the VN(100)/ML α-In₂Se₃ (tetrahedral In down) contact was studied in r²SCAN+rVV10, where its unrelaxed work of separation equals 0.425 J/m², its spacing equals 3.10 Å, its work function of the contact equals 3.80 eV and its change of vacuum level on adding the sheet equals 1.58 eV.

a cubic LaH₂(111) contact to cubic SrF₂(111) was studied in r²SCAN+rVV10 with HSE06 band edges (remark: this method failed a lab check: a barrier's change between two metals on one substrate), where its electron barrier equals 1.42 eV and its hole barrier equals 7.65 eV.

Fm-3m Pt(111) on Fm-3m Li2O(111) was studied in r²SCAN+rVV10 (remark: this method failed a lab check: work of separation), where its work of separation equals 0.842 J/m².

Within r²SCAN+rVV10 with HSE06 band edges, cubic CaSe(100) on a cubic Ge(100) substrate is found to have a valence offset (film less substrate) of -1.80 eV and a conduction offset (film less substrate) of 0.377 eV.

P42/mnm V8N(110) on P63/mmc K3Bi(10-11) was studied in r²SCAN+rVV10 with HSE06 band edges (remark: this method failed a lab check: a barrier's change between two metals on one substrate), where its electron barrier equals -0.433 eV.

F-43m BeSe(110) on F-43m SiC(110) was studied in r²SCAN+rVV10, where its work of separation equals 1.33 J/m², its shortest distance across equals 1.68 Å and its interface dipole equals 0.392 eV.

Within HSE06 + SOC, InₓAl₁₋ₓP (x = 0.625)/Zn₀.₇₅Mg₀.₂₅Se₀.₈₇₅Te₀.₁₂₅ on a (110) GaAs substrate (remark: this method failed a lab check: barrier for electrons) is found to have an electron barrier from the first layer into the second of -0.0446 eV.

Within r²SCAN, LaGe on Si(111) is found to have an interface energy of 0.235 J/m².